DFT results

RPBE//rev-vdW-DF2 gives the CH3CH2C* → CH3CHC* + H* step on the (001) face of Al/Cu-terminated η2-CuAl, indexed with b < c < a (remark: not checked against measurements) a reaction energy (each species adsorbed separately) of 0.27 eV.

PW6B95-D3(BJ)//ωB97X-D3(BJ) predicts that the ligand redistribution GeCl(CH3)3(g) + Al(CH3)3(g) → Ge(CH3)4(g) + Al(CH3)2Cl(g) (remark: not checked against measurements) has a reaction enthalpy at 298 K of -64.0 kJ/mol.